Simulation summary

formula & symmetry & theory & result \\
\hline
ordered Hf$_{0.875}$Zr$_{0.125}$O$_{2}$ & P1 & DFT-r2SCAN & 1D u$_{rms}$(Hf) at 0 K 0.026 Å; 1D u$_{rms}$(Zr) at 0 K 0.031 Å; 1D u$_{rms}$(O) at 0 K 0.052 Å \\
AsPO5 & P212121 & DFT-r2SCAN & 1D u$_{rms}$(As) at 0 K 0.031 Å; 1D u$_{rms}$(P) at 0 K 0.037 Å; 1D u$_{rms}$(O) at 0 K 0.053 Å \\